Simulation summary

BaCdN₂C₂S₂Cl₂ (Pm) by GGA-PBEsol => mean distance from the Cd site to its 11 nearest neighbours 3.169 Å